Computed values

compound, space group, system, method, result
LaAgTe, No. 129, -0.75% axial strain in the [100] direction, DFT (PBEsol), cell volume per atom 28.1 Å^3/atom
As₄S₇, No. 2, -, HLE17, calculated band gap Eg 0.57 eV